DFT results

At the DD-PBE0 on HSE06 geometries level, a N(i)-N(i) pair in 4H-SiC (4H polytype, charge +1, spin 1/2, about C1 symmetry, nucleus: Si with 4 C at 1.85 to 1.90 Å, 2.78 Å from the atom with the most spin) (remark: this charge is never the stable one) shows a net spin on the atom (in its Voronoi cell) of 0.064 electrons. At the r2SCAN meta-GGA level, a Zn atom (bonded to 4 O; 3.93 Å from the defect) at an O vacancy (charge +2; the missing O was bonded to 1 In and 3 Zn; nearest metals In at 2.1 Å, Zn at 2.3 Å, Zn at 2.7 Å, Zn at 3.1 Å and Zn at 3.2 Å) in amorphous indium zinc oxide with an atomic In:Zn ratio of 1:3 (remark: such values missed their lab check; a learned potential made the glass) shows a quadrupole coupling C_Q of ⁶⁷Zn of 13.8 MHz and a field-gradient asymmetry η of 0.81. At the r2SCAN-D4//ωB97X-D3(BJ) level, the gas-phase reaction SiCl(CH3)3 + Si(CH3)(OSiH3)3 → Si(CH3)4 + SiCl(OSiH3)3 (second reactant: a molecular model of a methyl; surface modeled: a low-k organosilicate) (remark: not checked against measurements; another of the model's groups binds in the highest saddle, which may lie too low) shows a transition-state enthalpy at 298 K (relative to the separated reactants, singlet path, step 2 of 2) of 214.6 kJ/mol. According to HSE06-D3(BJ)//r2SCAN+rVV10, the reaction Zr(OCH3)2* + F* + CH3OH(g) → Zr(OCH3)3* + HF(g) at a top Zr atom (originally bonded to already come out onto the surface, 6.4 Å from its site, and has 6 F) on fluorine-terminated m-ZrO2(-111) with a F surface density of 18.0 nm⁻² (on a reconstructed surface, cell area 1.33 nm²) (remark: not checked against measurements; includes a rearrangement of the surface; the surface has many rebuilt forms, and lower ones may exist; the surface is metastable, as it has a lower form) has a reaction energy of the ligand's uptake of 0.19 eV. According to r2SCAN + T-matrix and Boltzmann transport, Pt(In) in ZnInGaO4 (R3m) (ordered cell, q = +1, no phonon-electron scattering, isotropic average) (remark: this method missed its lab check on dopants that give free carriers; the defect's scattering is probably a little low; the real, disordered material conducts heat much less well) has a lattice thermal conductivity at 300 K (1e17 defects/cm³) of 24.8 W/(m K), a lattice thermal conductivity at 300 K (1e18 defects/cm³) of 24.7 W/(m K), a lattice thermal conductivity at 300 K (1e19 defects/cm³) of 24.5 W/(m K), a lattice thermal conductivity at 300 K (1e20 defects/cm³) of 22.6 W/(m K) and a lattice thermal conductivity at 300 K (1e21 defects/cm³) of 15.6 W/(m K). At the LAK on r2SCAN geometries level, an H atom (neighbours Ga at 1.59 Å (which has 3 O), Zn at 1.77 Å (3 O); nearest O at 2.73 and 2.84 Å) at an O vacancy holding two H (charge 0; as two H on metals; the missing O was bonded to 2 Ga and 1 Zn; nearest metals Ga at 1.7 Å, Zn at 1.9 Å, Ga at 2.9 Å, Zn at 3.4 Å and Zn at 3.6 Å) in amorphous gallium zinc oxide with an atomic Ga:Zn ratio of 1:5 (remark: such values missed their lab check, which had only other elements; a learned potential made the glass; includes a lasting rearrangement of the glass) shows a quadrupole coupling C_Q of ²H of 0.094 MHz and a field-gradient asymmetry η of 0.14. According to transition-state theory with Eckart tunneling on ωB97M-V//ωB97X-D3(BJ), the Nb((CH3)3CN)(N(CH3)2)3 + H2O → Nb((CH3)3CNH)(N(CH3)2)3(OH) addition channel in the gas phase (remark: not checked against measurements; may be far slower at low pressure) has a log10 of the rate constant in cm³ molecule⁻¹ s⁻¹ (100 °C, high-pressure limit) of -17.5, a log10 of the rate constant in cm³ molecule⁻¹ s⁻¹ (200 °C, high-pressure limit) of -16.7, a log10 of the rate constant in cm³ molecule⁻¹ s⁻¹ (300 °C, high-pressure limit) of -16.1 and a log10 of the rate constant in cm³ molecule⁻¹ s⁻¹ (400 °C, high-pressure limit) of -15.6. At the transition-state theory on r2SCAN+rVV10 level, bis(acetylacetonato)dioxomolybdenum adsorbed on a full inhibitor layer of acetylacetone (enol) (bound by Hacac + NH2* → C5H7O2* + NH3; 3.4 per nm²) on amorphous Si3N4 with 4.3 NH2 and 4.3 NH per 100 Å² of surface (supercell area 1.16 nm², p_gas = 10 Pa) (remark: not checked against measurements; crowded by its periodic images; one patch of a glass that a learned potential made; the slab has a lower form; with estimated vibrations) shows a log10 of the equilibrium fractional coverage by the intact molecule, ignoring reactions (250 °C) of -5.0.